DFT results

monoclinic In₃GaAl₂Sb₆ in P2, no. 3, Hg replacing In (Hg_In) (site 1 of 2), substitution level 1/6 by MS-PBEl => calculated largest energy gap near the Fermi level 0.212 eV, calculated HOMO-LUMO gap 0.000 eV
rhombohedral In₄Ga₂AlP₇ in R3m, no. 160, neutral vacancy on the P sublattice (V_P) (site 3 of 7), supercell of 42 atoms by r²SCAN (remark: doubtful: the moment doesn't fit the electron count, so bands are partly filled on this k-mesh) => calculated largest energy gap near the Fermi level 0.653 eV, calculated HOMO-LUMO gap 0.000 eV
InGaSSe in C2/m, neutral O interstitial, 24-atom cell by GW (G0W0@r2SCAN) => calculated largest energy gap near the Fermi level 2.233 eV, calculated HOMO-LUMO gap 2.233 eV
monoclinic MgHfTi₂O₇ in C2, no. 5, neutral Ti self-interstitial (Tiᵢ), supercell of 33 atoms by r2SCAN+rVV10 => calculated largest energy gap near the Fermi level 3.066 eV, calculated HOMO-LUMO gap 0.445 eV
monoclinic NaPS₃ in P2₁/m, no. 11 by EV93 => calculated largest energy gap near the Fermi level 2.372 eV, calculated HOMO-LUMO gap 2.372 eV
cubic Sr₂AlNbO₆ (strontium aluminum niobate) in Fm-3m, no. 225, Fe replacing Al (Fe_Al), substitution level 1/4 by HSE => calculated largest energy gap near the Fermi level 3.024 eV, calculated HOMO-LUMO gap 3.024 eV, net spin magnetic moment per cell 5 μ_B, maximum site-projected spin moment 4.160 μ_B
trigonal BaRhO₆I in P312, no. 149, neutral interstitial He (Heᵢ), supercell of 27 atoms by GGA-PBEsol => calculated largest energy gap near the Fermi level 1.322 eV, calculated HOMO-LUMO gap 1.322 eV
triclinic Mg₂CdZn₃Te₆ in P1, no. 1, neutral vacancy on the Te sublattice (V_Te) (site 6 of 6), supercell of 24 atoms by HSE => calculated largest energy gap near the Fermi level 2.173 eV, calculated HOMO-LUMO gap 2.173 eV
orthorhombic Cd₃ZnSe₄ in Amm2, no. 38, Sb replacing Cd (Sb_Cd) (site 2 of 2), substitution level 1/12 by HSE => calculated largest energy gap near the Fermi level 1.526 eV, calculated HOMO-LUMO gap 0.000 eV
rhombohedral La₂ZnCrO₆ in R-3, no. 148, neutral vacancy on the La sublattice (V_La), supercell of 40 atoms by HSE (remark: doubtful) => calculated largest energy gap near the Fermi level 1.727 eV
BaSrSbI in R3m by r²SCAN => calculated largest energy gap near the Fermi level 1.397 eV, calculated HOMO-LUMO gap 1.397 eV
orthorhombic BaSrAl₄O₈ in Imm2, no. 44, H replacing O (H_O) (site 2 of 3), doped with 3.12% hydrogen by HSE => calculated largest energy gap near the Fermi level 5.907 eV, calculated HOMO-LUMO gap 0.000 eV
tetragonal Sr₂MnTe₂F₂ in P-4m2, no. 115, neutral vacancy on the Sr sublattice (V_Sr), supercell of 28 atoms by GGA-PBEsol (remark: doubtful: the moment doesn't fit the electron count, so bands are partly filled on this k-mesh) => calculated largest energy gap near the Fermi level 0.737 eV, calculated HOMO-LUMO gap 0.000 eV
monoclinic ScIn₄AlN₆ in C2, no. 5, neutral vacancy on the N sublattice (V_N) (next to 1 Al and 3 In), supercell of 36 atoms by HSE => calculated largest energy gap near the Fermi level 1.955 eV, calculated HOMO-LUMO gap 0.000 eV
CdSn5O6 in P1, Tl substituting for Sn (site 3 of 5), 1 in 15 by HSE06+D3(BJ) => calculated largest energy gap near the Fermi level 0.739 eV, calculated HOMO-LUMO gap 0.000 eV
CsI2Br in Pnma, neutral Br vacancy, 32-atom cell by GW (G0W0@r2SCAN) => calculated largest energy gap near the Fermi level 2.615 eV, calculated HOMO-LUMO gap 2.615 eV